According to WC, NbWO5 (space group Amm2) (remark: doubtful) has an electronic DOS in a window of about ±0.4 eV centered on the Fermi energy of 0.356 states/eV per atom.
At the PBEsol level, W3Mo2Si10 (space group C2/m) (-0.5% uniaxial strain along [001]) shows an electronic DOS in a window of about ±0.4 eV centered on the Fermi energy of 0.123 states/eV per atom, a total energy per atom referenced to zero strain of 0.468 meV atom⁻¹ and a σ (uniaxial, tension positive) of -2.127 GPa.